* homogeneous gas reaction MoOCl4 + H2O → Mo(OH)2Cl4 (addition route): CCSD(T)//ωB97X-D3(BJ) (remark: not checked against measurements) ΔH_rxn at 298 K 75.4 kJ mol⁻¹
* ZnInGaO4 (R3m), Ir on Ga's site: hybrid DFT (HSE06) (remark: a charge may not be stable; the carriers may be the host's own) highest stable charge state 3 e
* hydroxylated α-Al2O3(0001) slab bearing 15.3 bridging OH per square nanometer of surface, band of the umbrella of SiH3 bonded to O (one mode per cell) at the reacting site after the step O-H* + SiH3(NSi2H6) → O-SiH3* + disilazane, 1.4 nm² cell: DFT (PBEsol) (remark: not checked against measurements; the product may have lower forms) out-of-plane IR intensity per cell 87 km/mol
* amorphous In-Ga-Zn oxide (In:Ga:Zn = 3:1:1), In atom (neighbours O at 2.01, 2.04, 2.06 and 2.16 Å; nearest metal Ga at 3.13 Å; 2.31 Å from the defect) at an O vacancy (charge +1; the missing O was bonded to 2 In and 1 Ga; nearest metals In at 1.7 Å, Ga at 2.0 Å, In at 2.3 Å, In at 3.0 Å and In at 3.4 Å): LAK on r²SCAN geometries (remark: a learned potential made the glass; it may ionize in a larger cell; this form is never the stable one in HSE06) atomic s spin population ρs in the PAW sphere 0.005 electrons, p-projected spin density integrated over the atomic PAW sphere 0.003 electrons, l = 2 spin population in the atom's PAW augmentation sphere 0.005 electrons